Simulation summary

formula, space group, case, theory, remark, result
interstitial Ga atom in organosilicate glass (SiCOH) with CH3:Si = 1:1, -, "charge state q = +1, lowest-energy site per supercell, averaged over supercells", r²SCAN, this method missed its lab check; the glass is a bond-switching model, shortest interatomic distance from Ga 2.31 Å
molybdenum, "Im-3m, No. 229", "substitutional Ga on the Mo site at the 1/2⟨111⟩ screw dislocation, 1/2⟨111⟩ dislocation, line along ⟨111⟩, one defect every 8.1 Å along the dislocation", GGA-PBEsol, -, d_NN(Ga) at the dislocation core 2.64 Å; Löwdin atomic charge of Ga at the dislocation core -0.85 e; core-centre distance of the minimum-energy site 1.6 Å; excess Voronoi volume of its most stable site in the clean dislocation core 3.3 %
gallium monoarsenide, "F-43m, No. 216", "Ga substituting for As at the As core of a 30° Shockley partial, Burgers vector 1/6⟨112⟩, line along ⟨110⟩, glide plane (111), core structure: glide set, with its core atoms paired along the line, one defect per 16.0 Å of line", r²SCAN, -, "nearest-neighbour distance of Ga in the bulk, charge state -1 2.38 Å; Löwdin charge of Ga in the bulk, charge state -1 -0.25 e; local magnetic moment of Ga in the bulk host, charge state -1 (Hirshfeld partitioning) 0.20 μ_B"
copper, "Fm-3m, No. 225", "Ga_Cu at the 60° 1/2⟨110⟩ dislocation, 1/2⟨110⟩(111) slip system, dislocation line along ⟨110⟩, one defect every 7.6 Å along the dislocation", GGA-PBEsol, -, d_NN(Ga) at the dislocation core 2.46 Å; Löwdin atomic charge of Ga at the dislocation core -1.46 e; core-centre distance of the minimum-energy site 3.5 Å; excess Voronoi volume of its most stable site in the clean dislocation core 5.9 %
an extra Ga atom in amorphous SiO2, -, "charge +1, mean over cells' lowest sites", r²SCAN, this method missed its lab check; a learned potential made the glass, shortest interatomic distance from Ga 2.44 Å
Ga-atom interstitial in amorphous SiCN:H film material with hydrogen concentration of 21 at.%, -, "charge state q = +2, lowest-energy site per supercell, averaged over supercells", r²SCAN, this method missed its lab check; the glass is a bond-switching model; the guest binds to a flaw of the glass in some cells, shortest interatomic distance from Ga 1.71 Å
Ir, Fm-3m, "Ga on Ir's site at the 1/2⟨110⟩ 60° dislocation, Burgers vector 1/2⟨110⟩, line along ⟨110⟩, glide plane (111), one defect per 8.1 Å of line", GGA-PBEsol, -, d_NN(Ga) in the bulk 2.7 Å; Löwdin charge of Ga in the bulk -0.76 e
elemental rhodium, "Fm-3m, No. 225", "gallium replacing rhodium at the pure edge (1/2)⟨110⟩ dislocation, 1/2⟨110⟩(111) slip system, dislocation line along ⟨112⟩, one defect every 9.3 Å along the dislocation", GGA-PBEsol, -, d_NN(Ga) at the dislocation core 2.49 Å; Löwdin atomic charge of Ga at the dislocation core -0.69 e; core-centre distance of the minimum-energy site 2.5 Å; excess Voronoi volume of its most stable site in the clean dislocation core -2.0 %
"Ga interstitial in hydrogenated amorphous silicon nitride (a-SiN:H, 20 at.% H)", -, "charge state q = +2, lowest-energy site per supercell, averaged over supercells", r²SCAN, this method missed its lab check; the glass is a bond-switching model; charge or spin leaves the guest in some cells; the guest binds to a flaw of the glass in some cells, shortest interatomic distance from Ga 1.94 Å
one additional Ga atom in an amorphous borosilicate network with four B atoms per 15 Si atoms, -, "charge state q = +3, lowest-energy site per supercell, averaged over supercells", r²SCAN, this method missed its lab check; the glass is a bond-switching model, shortest interatomic distance from Ga 1.90 Å
wolfram, "Im-3m, No. 229", "gallium replacing tungsten at the pure edge (1/2)⟨111⟩ dislocation, 1/2⟨111⟩(110) slip system, dislocation line along ⟨112⟩, one defect every 7.7 Å along the dislocation", GGA-PBEsol, -, d_NN(Ga) at the dislocation core 2.49 Å; Löwdin atomic charge of Ga at the dislocation core -0.81 e; core-centre distance of the minimum-energy site 0.9 Å; excess Voronoi volume of its most stable site in the clean dislocation core -2.8 %
interstitial Ga in a-SiOₓ with stoichiometry parameter x = 1.5, -, "charge state q = 0, lowest-energy site per supercell, averaged over supercells", r²SCAN, this method missed its lab check; the glass is a bond-switching model, shortest interatomic distance from Ga 2.70 Å
elemental silicon, "Fd-3m, No. 227", "Ga_Si at the extrinsic Frank partial, Burgers vector 1/3⟨111⟩, line along ⟨110⟩, fault plane (111), core structure: 5/7 ring, with every atom fourfold, one defect per 15.4 Å of line", r²SCAN, -, "nearest-neighbor distance of Ga at the dislocation core, charge state -1 2.41 Å; Löwdin Q(Ga), core site, charge state -1 -0.22 e; distance of the lowest-energy site from the dislocation core centre, charge state -1 3.7 Å; excess Voronoi volume of its most stable site in the clean dislocation core, for charge state -1 10.2 %"
excess Ga atom in non-crystalline Si3N4, -, "charge state q = +2, lowest-energy site per supercell, averaged over supercells", r²SCAN, this method missed its lab check; a learned potential made the glass; the guest binds to a flaw of the glass in some cells; charge or spin leaves the guest in some cells, shortest interatomic distance from Ga 1.91 Å
extra gallium atom in fluorosilicate glass (SiOF) with F content of 7%, -, "charge state q = 0, lowest-energy site per supercell, averaged over supercells", r²SCAN, this method missed its lab check; the glass is a bond-switching model, shortest interatomic distance from Ga 2.87 Å
Ga-atom interstitial in amorphous SiCN:H film material with hydrogen concentration of 39 at.%, -, "charge state q = +1, lowest-energy site per supercell, averaged over supercells", r²SCAN, this method missed its lab check; the glass is a bond-switching model, shortest interatomic distance from Ga 1.99 Å
excess Ga atom in non-crystalline Si4O5N2, -, "charge state q = +1, lowest-energy site per supercell, averaged over supercells", r²SCAN, this method missed its lab check; a learned potential made the glass, shortest interatomic distance from Ga 1.92 Å